ScTeS2 in No. 11 was studied in OFR2 (remark: doubtful: it includes the strain energy of another functional's geometry), where its formation energy referenced to the Cmcm phases of ScTe3 and ScS3 equals -69.41 meV per atom.